DFT results

Sn at the coincidence interface of Mo(110) with Al-terminated α-Al2O3(0001), most stable site, one solute atom per 0.77 nm², matched at 11:4 surface cells, rotated by 7.1°, Al2O3 strained by 2.4% and -3.9% by r²SCAN (remark: an idealized interface, with no sites tried inside the Al2O3) → distance between the tin solute and its closest molybdenum neighbor 2.80 Å, distance between the tin solute and its closest aluminum neighbor 3.00 Å, distance between the tin solute and its closest oxygen neighbor 3.48 Å, QTAIM charge of the Sn solute -0.33 e, Voronoi polyhedral volume of the Sn solute atom 19.5 Å^3
tin at the [1-10] tilt Σ3 (112) symmetric coincidence-site-lattice grain boundary in BCC Mo, preferred segregation site, areal solute density 1/0.73 nm⁻² by r²SCAN → distance between the tin solute and its closest molybdenum neighbor 2.80 Å, QTAIM charge of the Sn solute -0.24 e, Voronoi polyhedral volume of the Sn solute atom 17.0 Å^3